First-principles data

Formula & System & Functional & Remark & Electronic reaction energy [eV] & Reaction free energy with each gas at 1 bar (200 °C) [eV] & Reaction free energy with each gas at 1 bar (300 °C) [eV] & Reaction free energy with each gas at 1 bar (400 °C) [eV] \\
\hline
reaction 2 Cu(hfac)(vtms)(g) → Cu(s) + Cu(hfac)2(g) + 2 vtms(g) & hfac: hexafluoroacetylacetonate, vtms: vinyltrimethylsilane, SiC5H12 & optB88-vdW//rev-vdW-DF2 & this method missed its lab check, putting depositions too far uphill & 1.00 & 0.11 & -0.07 & -0.23 \\
reaction Ti(N(CH3)2)3Cp(g) + 2 SiH3CH3(g) → TiSi2(s) + 3 CH3NCH2(g) + 7/3 CH3CCH(g) + 16/3 H2(g) & - & rev-vdW-DF2 & this method missed its lab check, putting depositions too far uphill & 8.67 & 2.64 & 1.58 & 0.51 \\
the reaction Ru(EtCp)(dmpd)(g) + 13/3 HCHO(g) → Ru(s) + 7 C2H2(g) + 13/3 CO(g) + 22/3 H2(g) & dmpd: 2,4-dimethylpentadienyl & optB88-vdW//rev-vdW-DF2 & this method missed its lab check, putting depositions too far uphill & 18.52 & 7.20 & 5.26 & 3.29 \\
deposition of MoSi₂(s) from Mo(CO)₆(g) and 4 Si₂Cl₆(g), releasing 6 SiCl₄(g) and 6 CO(g) & - & r²SCAN+rVV10//rev-vdW-DF2 & this method missed its lab check, putting depositions too far uphill & 3.15 & -1.62 & -2.52 & -3.39 \\
reaction Co(iPr-dad)2(g) + 2 SiH3Cl(g) → CoSi2(s) + 2 iPr-dad(g) + 2 H2(g) + 2 HCl(g) & iPr-dad: 1,4-diisopropyl-1,4-diazabutadiene & RPBE//rev-vdW-DF2 & this method missed its lab check, putting depositions too far uphill & -0.32 & -2.38 & -2.78 & -3.17 \\
overall reaction Ni(CH$_{2}$CHCH$_{2}$)$_{2}$(g) + 12 H$_{2}$O(g) → Ni(s) + 6 CO$_{2}$(g) + 17 H$_{2}$(g) & - & rev-vdW-DF2 & this method missed its lab check, putting depositions too far uphill & 4.59 & -3.27 & -4.29 & -5.37 \\